BaCu2BiSb in Pmmn
functional: r2SCAN
remark: doubtful
average DOS within approximately ±0.2 eV of the Fermi level: 0.343 states/eV per atom